Simulation summary

An ordered monolayer of the phosphonic acid C8H19O3P (R-PO(OH)2 → RPO3* + H2, R = octyl) on clean copper (111) surface (coverage 5.21 molecules nm⁻², 2 per surface cell) was studied in rev-vdW-DF2 (remark: this kind of calculation missed its lab check; such tilts were far too large; includes a rearrangement of the surface), where its mean tilt of the tails from the surface normal equals 26 degrees.